r2SCAN+SOC predicts that the neutral hydrogen interstitial (H<sub>i</sub>) in PdAu (space group C2/m) (Au-rich limit, 36-atom supercell) (remark: doubtful: it includes the strain energy of another functional's geometry) has an energy of formation of -0.08 eV. SevenNet-l3i5 (machine-learned potential) predicts that CsRb<sub>2</sub>CdF<sub>5</sub> (space group Immm) has a formation energy per atom of -2.60 eV per atom.